DFT results

HSE06 + SOC run on tetragonal Ge1 S4 Zn2 in No. 121, p-type transport finished: maximum S²σ/τ at 300 K = 27 ×10¹⁰ W/(m K² s), maximum S²σ/τ at 600 K = 57 ×10¹⁰ W/(m K² s), maximum S²σ/τ at 900 K = 68 ×10¹⁰ W/(m K² s)
r2SCAN meta-GGA run on orthorhombic Ba2 O3 Sr1 in No. 70 (remark: without LO-TO splitting) finished: highest-frequency Γ mode without LO–TO splitting = 419 cm⁻¹